Simulation summary

According to hybrid DFT (HSE06), calcium magnesium nitride (Ca₆Mg₂N) (space group Fm3̄m, No. 225) has a cell volume per atom of 30.9 Å3/atom.

At the DFT (PBEsol) level, the Ru-Co compound RuCo₈ (space group I4/mmm, No. 139) shows a cell length a of 7.431 Å, a c-axis lattice parameter of 3.493 Å, a theoretical density of 9.860 g cm⁻³ and a ⟨dNN⟩ of 2.429 Å.

At the DFT (PBEsol) level, SrAgAl (space group P-62m) (on the lattice of SrAgIn) shows an average DOS within approximately ±0.2 eV of the Fermi level of 0.615 states/eV per atom, a shear modulus (VRH average) of 7.20 GPa, a VRH Young's modulus of 19.99 GPa, an elastic modulus C11 of 29.40 GPa, an elastic modulus C12 of 28.16 GPa and an elastic modulus C13 of 26.61 GPa.

At the DFT (r2SCAN) level, In₃AlAs₂Sb₂ (space group P3m1, No. 156) shows a cell volume per atom of 30.3 Å3/atom.